{"formula": "Ce-doped polar orthorhombic ZrO2 (Pca2₁) with Ce on 6.25% of cation sites", "case": "-3% biaxially strained (111) film, disorder represented by a single Zr30Ce2O64 SQS, concerted polarization flip along the tetragonal pathway", "xc": "HSE06 on r²SCAN+rVV10 geometries", "calculated bandgap energy (at the transition state) [eV]": 4.28}
{"formula": "gas-phase dissociative ionization e⁻ + TiF4(OMe2) → TiF4⁺ + Me2O + 2 e⁻", "xc": "r²SCAN-D4//ωB97X-D3(BJ)", "remark": "not checked against measurements", "0 K thermochemical limit for the reaction [eV]": 14.96}
{"formula": "trifluoroacetylacetone (enol) adsorbed on α-quartz SiO2(0001) with 9.7 geminal silanols per nm²", "case": "adsorbed without dissociation, 0.70/nm²", "xc": "ωB97M-V//r²SCAN+rVV10", "remark": "the same calculation in r2SCAN+rVV10 missed its lab check", "adsorption energy (negative if bound) [eV]": -0.63}
{"formula": "lone rhodium adatom on the bare (-111) facet of monoclinic-phase HfO2", "case": "adsorbed without reacting with the surface", "xc": "HSE06+D3(BJ)//r²SCAN+rVV10", "remark": "the same calculation in r2SCAN+rVV10 missed its lab check; rests on an intact structure that is metastable against reacting with the surface", "energy gain on adsorption of an isolated atom, E(slab) + E(free atom) − E(adatom/slab) [eV]": 2.34}
{"formula": "hydrogenated amorphous silicon nitride (SiN:H) with 20% H (modelled as Si44N62H26)", "case": "reaction Si-H + H2 → Si-H + H2 of one molecule with one Si-H bond, at one 1.47 Å bond picked as typical, with the attacked Si bonded to 1 H and 3 N, and the leaving H to 1 Si, in the product", "xc": "r²SCAN+rVV10", "remark": "the glass is a bond-switching model", "net charge on the attacked Si by Bader partitioning [e]": 2.97, "atoms-in-molecules (AIM) net charge of the molecule's attacking hydrogen [e]": -0.68}
{"formula": "the gas-phase dissociative electron attachment e⁻ + HfF3Cl → HfF3 + Cl⁻", "xc": "CCSD(T)//ωB97X-D3(BJ)", "remark": "not checked against measurements", "0 K thermochemical limit for the reaction [eV]": 1.76}
{"formula": "amorphous InGaZnO4 cooled from the melt at 3 K/ps", "case": "O atom (bonded to 2 In and 2 Ga; to 2 In and 1 Ga without the defect; 3.32 Å from the defect) at an O vacancy holding one H (charge -1; as H on metal; the missing O was bonded to 1 In and 2 Ga; nearest metals Ga at 1.6 Å, In at 1.6 Å, Ga at 2.2 Å, In at 3.1 Å and Ga at 3.6 Å)", "xc": "LAK on r²SCAN geometries", "remark": "such values missed their lab check; a learned potential made the glass; metals trap two of the electrons, and in HSE06 such forms are almost never as stable as charge +1", "NQCC C_Q for ¹⁷O [MHz]": -2.72}
{"formula": "amorphous indium-gallium oxide (1:2 In:Ga)", "case": "H atom (neighbours Ga at 1.94 Å (which has 4 O), Ga at 2.15 Å (4 O); nearest O at 2.29 and 2.37 Å; H at 0.910 Å) at an O vacancy holding two H (charge +1; as H2; the missing O was bonded to 4 Ga; nearest metals Ga at 1.9 Å, Ga at 2.2 Å, Ga at 2.3 Å, Ga at 2.3 Å and Ga at 3.3 Å)", "xc": "HSE06 on r²SCAN geometries", "remark": "not checked against measurements; a learned potential made the glass; this form is never the stable one in HSE06", "A_iso(¹H) [MHz]": 314, "smallest-magnitude principal value of the ¹H hyperfine tensor [MHz]": 307, "¹H A-tensor principal value (middle by absolute value) [MHz]": 309, "principal ¹H hyperfine coupling constant of greatest magnitude [MHz]": 327}
{"formula": "vapor-phase ligand metathesis of SiH2I2 with AlH3 giving SiH3I and AlH2I", "xc": "PBE0-D3(BJ)//ωB97X-D3(BJ)", "remark": "not checked against measurements", "singlet TS enthalpy relative to isolated reactants (T = 298 K) [kJ/mol]": -15.9}
{"formula": "amorphous Si3N4, surface groups: 4.3 NH2/nm² + 4.3 NH/nm²", "case": "reaction N-H* + Mo(PhEt)2 → N-Mo(PhEt)(PhEt·H)* (Mo(PhEt)2 = bis(ethylbenzene)molybdenum), simulation cell cross-section 1.16 nm²", "xc": "r²SCAN+rVV10", "remark": "this method missed its lab check on barriers; a lower path may exist; a structure isn't fully relaxed; its edge-sharing tetrahedra may be unusually reactive; one patch of a glass that a learned potential made; the slab has a lower form", "apparent barrier (transition state vs. separated reactants) [eV]": 0.87}
{"formula": "the gas-phase ion-pair formation e⁻ + CrO(OH) → Cr(OH)⁺ + O⁻ + e⁻", "xc": "PBE0-D3(BJ)//ωB97X-D3(BJ)", "remark": "not checked against measurements", "0 K thermochemical limit for the reaction [eV]": 11.34}
{"formula": "a bilayer of GaSe-type Ga2SSe (Se-Ga-Ga-S from the bottom) on H-MoTe2 in AbA CbbC stacking", "case": "sites lettered from the bottom, anions in capitals, strained to a common lattice", "xc": "rev-vdW-DF2", "remark": "not checked against measurements; sensitive to the choice of valence shells", "energy relative to AbA BaaB stacking [meV per unit cell]": 16.03, "distance from the top atomic plane of the lower layer to the bottom atomic plane of the upper layer [angstrom]": 3.405}
{"formula": "N at the coincidence boundary between Mo (110) and Ru (0001)", "case": "A = 1.05 nm² per solute, coincidence lattice of 15:16 surface meshes, azimuthal rotation 24.7°, Ru strained by 3% and 0.9%", "xc": "r2SCAN", "remark": "not checked against measurements; an idealized interface, with no sites tried inside the Ru", "impurity segregation energy at the preferred site with respect to an interstitial position in bulk Mo (negative = exothermic) [eV]": -0.88}
{"formula": "adsorbed layer of Zn atoms on Ni(111)", "case": "cell cross-section 0.85 nm^2", "xc": "harmonic free energies on RPBE//rev-vdW-DF2", "remark": "not checked against measurements; rough, and ignores reactions", "equilibrium coverage (200 °C, under 10 Pa of Zn) [per nm²]": 14.2, "equilibrium coverage (300 °C, under 10 Pa of Zn) [per nm²]": 14.2, "equilibrium coverage (400 °C, under 10 Pa of Zn) [per nm²]": 0.0}
{"formula": "H-capped (2×2) InP(001)", "case": "reaction As4(g) → As4* (adsorption of a growth species), one H on each dimer, 1.39 nm² cell", "xc": "HSE06-D3(BJ)//r²SCAN+rVV10", "remark": "not checked against measurements", "adsorption energy (negative if bound) [eV]": -0.99}
{"formula": "the gas-phase dissociative ionization e⁻ + Mo(MeCp)(CO)2 → Mo(CO)2⁺ + MeCp + 2 e⁻", "xc": "r²SCAN-D4//ωB97X-D3(BJ)", "remark": "not checked against measurements", "0 K thermochemical limit for the reaction [eV]": 11.48}
{"formula": "cluster of 4 Al atoms on Si(111) with each top Si atom bonded to one CH3", "case": "adsorbed without reacting with the surface", "xc": "PBEsol", "remark": "the same calculation in r2SCAN+rVV10 missed its lab check", "energy of the heaped or upright form less the flat-lying form [eV]": -0.13}
{"formula": "pristine Cu(100)", "case": "ordered monolayer of the phosphonic acid C6H7O3P (R-PO(OH)2 → RPO3H* + ½ H2, R = phenyl), molecules packed at 5.26 per nm², 2 to a cell", "xc": "r²SCAN+rVV10 on rev-vdW-DF2 geometries", "remark": "not checked against measurements", "bare-substrate work function [eV]": 4.66}
{"formula": "W(CO)6 adsorbed on 4H-SiC(0001), with one OH on each top Si atom", "case": "coverage 1.02 per nm², intact", "xc": "r²SCAN+rVV10", "remark": "an idealized termination", "adsorption-induced deformation energy of the surface [eV]": 0.01, "energy cost of distorting the adsorbate from its free geometry to its adsorbed geometry [eV]": 0.02, "adsorbate-surface interaction energy relative to the deformed fragments [eV]": -0.44, "nonlocal correlation contribution to the adsorption energy (dispersion) [eV]": -0.34}
{"formula": "zirconium mononitride", "sg": "Fm-3m", "case": "freestanding (110) thin film (t = 0.65 nm), thickness 4 ML, temperature 300 K, current direction [001]", "xc": "PBEsol on rescaled r²SCAN geometries", "remark": "not checked against measurements; functionals differ widely on its moments", "ballistic conductance per unit width [G₀/nm]": 4.29, "conductance per unit cross-section in the ballistic limit [×10¹⁵ S/m²]": 0.516, "bulk-normalized ballistic conductance per area": 0.488, "fraction of bulk conductivity at the same constant scattering time": 0.284}
{"formula": "fluorite calcium fluoride", "case": "O–H defect pair (O(F)–H(i)), global-minimum configuration found for each charge state", "xc": "DD-r²SCAN", "remark": "the supercell may bias an open shell's anisotropy; not checked against measurements", "minimum dE_f/dε over defect orientations for biaxial tensile strain in the (001) plane, q = +1, E_F at the VBM [meV/%]": -93, "maximum dE_f/dε over defect orientations for biaxial tensile strain in the (001) plane, q = +1, E_F at the VBM [meV/%]": -18, "dE_f/dε for uniaxial stress ∥ [110] (ε > 0 in tension, q = +1, E_F = E_VBM, min. over orientations) [meV/%]": -61, "upper limit over orientations of the formation energy vs. tensile strain slope, uniaxial stress along [110], charge +1, Fermi energy at the valence band edge [meV/%]": 18}
{"formula": "gas-phase dissociative ionization e⁻ + MoCl3(PMe3)2 → MoCl3(PMe3)⁺ + PMe3 + 2 e⁻", "xc": "r²SCAN-D4//ωB97X-D3(BJ)", "remark": "not checked against measurements", "0 K thermochemical limit for the reaction [eV]": 7.83}
{"formula": "surface-fluorinated bixbyite In2O3(111) (F coverage: 3.4 atoms/nm²)", "case": "ligand transfer F* + HI → I* + HF, which hands I to a top In atom (originally bonded to 3 O and 3 F), 1.78 nm^2 surface supercell", "xc": "r²SCAN+rVV10", "zero-point energy contribution to the activation energy from the adsorbed state [eV]": -0.04, "zero-point correction to the apparent activation barrier, measured from the separated reactants [eV]": 0.00, "ZPVE correction to the adsorption energy before reaction [eV]": 0.04, "ΔE_ZPE for the reaction, from isolated reactants to isolated products [eV]": 0.07}
{"formula": "conversion of adsorbed MoOCl4 and adsorbed SiH3 into adsorbed MoOCl3 and adsorbed SiH3Cl on Si-terminated tetragonal MoSi2(112)", "xc": "harmonic transition-state theory on r²SCAN+rVV10//rev-vdW-DF2", "remark": "the same calculation in rev-vdW-DF2 missed its lab check on barriers; the surface itself rearranges; the path may rise further; only an estimate, as no saddle converged", "200 °C forward rate constant per site at unit coverages, log10(k/s⁻¹)": 5.2, "300 °C forward rate constant per site at unit coverages, log10(k/s⁻¹)": 6.2, "400 °C forward rate constant per site at unit coverages, log10(k/s⁻¹)": 7.0}